Calculated properties

amorphous InGaZnO4 of low density (5.24 g/cm³), In atom (bonded to 5 O; 3.65 Å from the defect) at an O vacancy (charge +2; the missing O was bonded to 2 In and 2 Zn; nearest metals Zn at 2.3 Å, In at 2.5 Å, Zn at 3.1 Å, Ga at 3.3 Å and In at 3.3 Å)
functional: r2SCAN meta-GGA
remark: not checked against measurements; a learned potential made the glass; without the cell's charged background, about 0.2 eV higher per unit of positive charge; with the core hole its sign may differ
In 1s binding energy shift in the initial-state approximation, relative to the In mean in the pristine film: -0.14 eV
defect-induced initial-state shift in the In 1s binding energy of the same atom: 0.02 eV

amorphous SiO2 with 4.1 OH per nm², tricarbonyl(trimethylenemethane)ruthenium adsorbed on a full inhibitor layer of butylphosphonic acid (bound by BuPO3H2 + OH* → PC4H10O3* + H2O; 3.4 per nm²), 1.45 nm² cell
functional: r²SCAN+rVV10
remark: not checked against measurements; one patch of a glass that a learned potential made; the slab has a lower form
molecular ΔE$_{ads}$ (negative for binding): -0.77 eV

bare Mo(110) slab, surface Mo atom (bonded to 10 Mo, and to C and Pt of the adsorbate; level with the adsorbate-free surface's top heavy atom) beside intact adsorbed Pt(MeCp)Me3, coverage 0.89 per nm²
functional: r²SCAN ΔSCF on r²SCAN+rVV10 geometries
remark: its lab check passed, but had no case like this; partly dissociated, with a bond stretched by over 18%
Mo 3d5/2 core-electron binding energy (CEBE) from E$_F$ on a scale anchored to one measured line: 227.85 eV
molybdenum 3d5/2 core-electron binding energy shift (ΔCEBE) from the same level in the substrate: -0.05 eV
initial-state part of BE(Mo 3d5/2) − BE(substrate Mo 3d5/2): 0.05 eV
Mo 3d5/2 core-level shift from the substrate line (final-state part only): -0.10 eV

bare bixbyite In$_2$O$_3$(111) surface, reaction In* + WCl6(g) → [1 W in In's place, with 3 Cl adsorbed]* + InCl3(g) at a top In atom (originally bonded to 5 O), 1.78 nm² cell
functional: rev-vdW-DF2//r²SCAN+rVV10
remark: not checked against measurements
energy of reaction for the conversion: -5.07 eV

3C-SiC (F$\bar{4}$3m, cubic), carbon-site selenium, charge +1, 1 unpaired electron
functional: DFT (PBEsol)
interatomic separation r(Se-Si) for the 4 Si atoms closest to Se: 2.26 Å
Se–Si bond-stretching force constant (4 nearest Si neighbours): 9.8 eV/Å²

Ti_Al at the Σ5 (310)[001] STGB of CsCl-type RuAl, one solute atom per 0.84 nm²
functional: DFT (PBEsol)
remark: not checked against measurements
Rice-Wang ΔW$_{sep}$ per solute, most favorable free-surface site on either side of the fracture (< 0 embrittling): -0.03 eV

single sulfur atom on a perfect, unsupported monolayer of hexagonal BN
functional: HSE06-D3(BJ) on r²SCAN+rVV10 geometries
remark: r2SCAN+rVV10 missed the one such barrier measured; bonds of the sheet break open; the atom probably desorbs more easily than it passes; partly strain, at r2SCAN+rVV10's lattice constant
sheet-crossing barrier E$_b$ referenced to the landing site: 6.89 eV

gas-phase dissociation GaMe2(NH2)⁺ → GaMe(NH2)⁺ + CH3
functional: ωB97M-V//ωB97X-D3(BJ)
remark: not checked against measurements
E$_{diss}$ at 0 K: 0.93 eV

octafluorocyclobutane adsorbed on amorphous HfO2 with 6.7 OH per nm², coverage 0.84 per nm², intact
functional: RPBE-D3//r²SCAN+rVV10
remark: not checked against measurements; one small patch, and a learned potential made the glass
E$_{ads}$ (negative for stable adsorption): -0.37 eV

gaseous CF3CH2⁻, singlet, anion of: 2,2,2-trifluoroethyl radical
functional: ωB97X-D3(BJ)
carbon–carbon distance: 1.424 Å
distance between bonded carbon and hydrogen atoms: 1.091 Å
smallest carbon-fluorine bond distance: 1.380 Å
maximum C–F bond length: 1.460 Å

ZrO$_2$:Er (6.25 cat%) in the monoclinic P21/c phase with compensating V_O on 1.56% of sites, clamped to the polar phase's (001) plane at +2% biaxial strain, in its own lowest orientation, one quasi-random Zr30Er2O63 cell
functional: DFT-LDA
remark: not checked against measurements
shortest pseudocubic lattice parameter: 5.131 Å
b$_{pc}$ (a$_{pc}$ ≤ b$_{pc}$ ≤ c$_{pc}$): 5.133 Å
max(a$_{pc}$, b$_{pc}$, c$_{pc}$): 5.324 Å

amorphous Si$_3$N$_4$ with 4.3×10¹⁴ cm⁻² NH$_2$ and 4.3×10¹⁴ cm⁻² NH, reaction N-H* + HfCp(NMe2)3 → N-Hf(C5H5)(NMe2)2* + HNMe2 (HfCp(NMe2)3 = (cyclopentadienyl)tris(dimethylamido)hafnium) at a full inhibitor layer of hexafluoroacetylacetone (enol) (bound by Hhfac + NH2* → C5HO2F6* + NH3; 1.7 per nm²), less one molecule per cell,, 1.16 nm² cell
functional: r²SCAN+rVV10
remark: not checked against measurements; its edge-sharing tetrahedra may be unusually reactive; one patch of a glass that a learned potential made; the slab has a lower form
E$_{TS}$ − E(separated reactants): -0.45 eV
activation barrier from the adsorbed state: 0.72 eV
ΔE‡ shift of the TS level by the inhibitor (inhibited − uninhibited, best site on each): 0.03 eV
energy change of reaction from isolated reactants to adsorbed products: -1.09 eV
reaction energy from the separated reactants to the separated products: -0.62 eV

gas-phase Mo(CO)5···SiH3NHSiH3 prereaction complex leading to MoH(N(SiH3)2)(CO)5, singlet; second reactant: a molecular model of an imide bridge; surface modeled: silicon nitride
functional: PW6B95-D3(BJ)//ωB97X-D3(BJ)
remark: not checked against measurements
H − H(separated reactants) at 298 K: -97.5 kJ mol⁻¹

isolated neutral Ni–Re diatomic system, lowest electronic state found, head-on collision, by centre-of-mass energy
functional: scalar-relativistic LDA
remark: not checked against measurements; lacks spin-orbit coupling, which matters here
distance of closest approach at 1 eV: 1.632 Å
distance of closest approach at 3 eV: 1.575 Å
distance of closest approach at 10 eV: 1.451 Å
distance of closest approach at 30 eV: 1.277 Å
distance of closest approach at 100 eV: 1.057 Å

homogeneous gas-phase protolytic reaction between MoCl$_4$ and CH$_3$OH producing Mo(CH$_3$O)Cl$_3$ and HCl
functional: CCSD(T)//ωB97X-D3(BJ)
remark: the same calculation in ωB97M-V missed its lab check on transition metals' reaction enthalpies
Δ$_r$H(298 K): 9.4 kJ mol⁻¹

pristine α-Al$_2$O$_3$(0001), ordered monolayer of C6H6O (R-OH → RO* + H*, R = phenyl, H* on a surface anion)
functional: BEEF-vdW on rev-vdW-DF2 geometries
remark: not checked against measurements; a small difference, which magnifies errors
reaction energy per additional molecule as coverage goes from 2.56 to 3.41 nm⁻² (negative if favourable): -1.9 eV
reaction energy per additional molecule as coverage goes from 3.41 to 5.11 nm⁻² (negative if favourable): -1.4 eV

Cu(111) surface step *Cu(acac)2 + *H → *Cu(acac) + *Hacac, Hacac: acetylacetone (enol), acac: acetylacetonate
functional: r²SCAN+rVV10//rev-vdW-DF2
remark: the same calculation in rev-vdW-DF2 missed its lab check; the saddle is only one stage's, and another may be higher; DFT didn't follow the whole path
activation energy relative to the separately adsorbed reactants: 0.85 eV

Cl substituting for Al at the Σ3 (112)[1-10] symmetric tilt grain boundary in CsCl-type NiAl, 1.24 solute atoms per nm²
functional: r2SCAN meta-GGA
remark: not checked against measurements
ΔE$_{seg}$, most stable site, referenced to the like site in bulk NiAl (negative for binding): -0.75 eV

gas-phase dissociative ionization e⁻ + GaH2(NEtMe) → GaH2 + NEtMe⁺ (rearranged) + 2 e⁻
functional: B2GP-PLYP-D3(BJ)//ωB97X-D3(BJ)
remark: not checked against measurements
0 K thermochemical limit for the reaction: 8.66 eV

gas-phase dissociation Ni(MeCp)H⁺ → NiH⁺ + MeCp
functional: ωB97M-V//ωB97X-D3(BJ)
remark: not checked against measurements
E$_{diss}$ at 0 K: 3.56 eV

Hf substituting for one Al atom at a depth of 4.0 Å in Al-terminated Al$_3$Ta(110)
functional: r²SCAN+rVV10 on rescaled rev-vdW-DF2 geometries
remark: the same calculation in rev-vdW-DF2 missed its lab check on pure metals
Hf-for-Al substitution energy vs. solid hafnium and aluminum: 0.77 eV

Ru (P63/mmc), step along [1-210] (that of faces tilted towards (10-10)) on the (10-11) surface, unreconstructed, terrace ending in a close pair of planes, one layer high, from the vicinal (30-32) surface with terraces 13.4 Å wide, second lowest-energy edge termination in PBEsol, whose least coordinated atom is Ru with 6 neighbours
functional: LDA on rescaled PBEsol geometries
remark: such dipoles came out smaller than the few measured ones
step dipole moment per repeat unit (positive when it reduces the work function): 0.285 D

a-Ga-Zn-O (cation ratio Ga:Zn = 2:1), Zn atom (with a share of the trapped electrons; neighbours O at 1.83 and 2.14 Å; nearest metal Ga at 2.35 Å; 1.29 Å from the defect) at an O vacancy (charge 0; the missing O was bonded to 1 Ga and 2 Zn; nearest metals Zn at 1.3 Å, Ga at 1.8 Å, Zn at 2.8 Å, Ga at 3.0 Å and Zn at 3.1 Å)
functional: r2SCAN meta-GGA
remark: a learned potential made the glass; includes a lasting rearrangement of the glass
gain ΔN$_s$ in sphere-integrated s-state occupation, referenced to the same atom in the defect-free system: 0.15

surface reaction HCl_ads → Cl_ads + H_ads on the Si termination of PtSi(011) (cell parameters b < a < c)
functional: r²SCAN+rVV10//rev-vdW-DF2
remark: the same calculation in rev-vdW-DF2 missed its lab check
barrier height from the adsorbed reactant to the transition state: 0.11 eV
apparent activation barrier, referenced to the gas-phase reactant: -0.15 eV